compound  symmetry  system  method  remark  result
reaction of Si(OH)₃(OIn(OH)₂(H₂O)) with HCl in water to yield Si(OH)₄ and InCl(OH)₂(H₂O)  -  in pure water, 1 M undissociated molecules, continuum solvation only  r2SCAN-D4/SMD//B3LYP-D4  checked against only a few measurements  ΔG at 25 °C -77.4 kJ mol⁻¹
pristine wurtzite ZnO(10-10)  -  surface Zn atom (bonded to 3 O, and to Cl of the adsorbate; level with the adsorbate-free surface's top heavy atom) beside reacted SiMe3Cl (split into C3H9Si (on O) and Cl (on Zn)), areal coverage of 0.75 per square nanometer  r2SCAN ΔSCF on r2SCAN+rVV10 geometries  its lab check passed, but had no case like this; its calibration, in a metal, may not carry over; other products may be lower  BE(Zn 2p3/2) relative to E_vac of the surface prior to adsorption (single-line experimental calibration) 1026.40 eV
normal Si-O bond in the near-interface region of SiO₂ on the polar faces of Al₀.₂₅Ga₀.₇₅N  -  1.4 Å into the amorphous SiO2 from interface 2, the N face, (000-1), of Al0.25Ga0.75N against SiO2, total charge 0, reaction: Si-O + H2 → Si-H + H-O  r2SCAN meta-GGA  one path at one site in one model; the bonds that change differ from those named; the reactants have a lower arrangement; the products have a lower arrangement; not checked against measurements  total-energy change from initial to final state 1.79 eV
gas-phase abstraction Rh(EtCp)(chd) + Br → Rh(cyclo[C(CHCH3)CHCHCHCH])(chd) + HBr  -  chd: 1,3-cyclohexadiene  ωB97M-V//ωB97X-D3(BJ)  -  Eckart-barrier tunneling enhancement factor at the highest saddle point at 100 °C 1; Eckart-barrier tunneling enhancement factor at the highest saddle point at 200 °C 1; Eckart-barrier tunneling enhancement factor at the highest saddle point at 300 °C 1; Eckart-barrier tunneling enhancement factor at the highest saddle point at 400 °C 1
β-Si₃N₄(0001) (NH₂: 6.0 nm⁻², NH: 6.0 nm⁻²)  -  band of the antisymmetric Si-N stretch of N bonded to Hf and two Si (one mode per cell) at the reacting site after the step N-H* + HfI4 → N-HfI3* + HI, lateral cell size 1.5 nm²  r2SCAN+rVV10  the product may have lower forms  average length of the stretching bonds 1.706 Å; bond-parallel Cartesian force constant k_∥ between the two bonded atoms 18.8 eV/Å²; contribution of the assigned motion to the band 46 %
amorphous ZrF4  -  reaction Zr* + 4 F* + 3 Si(CH3)3(OCH3)(g) → Zr vacancy + ZrF(OCH3)3(g) + 3 SiF(CH3)3(g) at a top Zr atom (originally bonded to 6 F), 1.39 nm² cell  r2SCAN+rVV10  this method missed its lab check on which materials etch; one site of one small amorphous model  total reaction energy per atom removed 2.69 eV
alpha-Al2O3  R-3c  Hf on Al's site next to interstitial O, charge 0, spin 1/2, about C1 symmetry, nucleus: Al with 6 O at 1.84 to 2.00 Å, 1.84 Å from the atom with the most spin  HSE06 hybrid DFT  this charge is never the stable one; the isotropic part lacks core polarization  smallest-magnitude principal value of the ²⁷Al hyperfine tensor -13.8 MHz; aluminum-27 A-tensor principal value ranked second by magnitude -16.8 MHz; principal ²⁷Al hyperfine coupling of largest magnitude -16.8 MHz
ZrSiO4  I41/amd  W on Zr's site  r2SCAN meta-GGA  -  W–O nearest-neighbour bond length for charge +2 1.99 Å; distance of the W atom from the lattice site, charge +2 0.00 Å; W–O nearest-neighbour bond length for charge -1 2.08 Å; distance of the W atom from the lattice site, charge -1 0.24 Å